Calculations on the band of the umbrella of CH3 bonded to C (one mode per cell) at the reacting site after the step O-H* + O-Si(nPr)Cl2* → (O)2Si(nPr)Cl* + HCl (earlier: Si(nPr)Cl3 binds at O-H and loses Cl as HCl) on amorphous SiO2 slab bearing 4.1 OH per square nanometer of surface (1.5 nm² cell) with r2SCAN+rVV10 (remark: such values missed their lab check in r2SCAN+rVV10; one small patch, and a learned potential made the glass; the product may have lower forms) yield a harmonic wavenumber of 1395 cm-1.
With r2SCAN, we obtain for Sb dissolved in RhSi [Pnma] (rich limits set by the pure elements or spontaneous vacancies, ignoring other compounds) (remark: not checked against measurements) an equilibrium activation energy of diffusion as an interstitial, from its most stable site (Rh-rich) of 6.49 eV and an equilibrium activation energy of diffusion as an interstitial, from its most stable site (Si-rich) of 4.80 eV.
Calculations on the reaction Al(OiPr)* + F* + iPrOH(g) → Al(OiPr)2* + HF(g) at the added Al atom (originally bonded to 5 F) on α-AlF3(01-12) with one extra AlF3 formula unit (1.92 nm² cell) with rev-vdW-DF2//r2SCAN+rVV10 (remark: not checked against measurements) yield a reaction energy of the ligand's uptake of -0.08 eV.
Calculations on gaseous Nb(NH2) (name: amidoniobium) with binary-encounter-Bethe (BEB) theory on G0W0 levels//ωB97X-D3(BJ) (remark: not checked against measurements) yield a total electron-impact ionization cross section at 50 eV of 10.8 Å², a total electron-impact ionization cross section at 70 eV of 10.7 Å², a total electron-impact ionization cross section at 100 eV of 10.1 Å², a total electron-impact ionization cross section at 200 eV of 7.66 Å², a total electron-impact ionization cross section at 500 eV of 4.39 Å² and a total electron-impact ionization cross section at 1000 eV of 2.63 Å².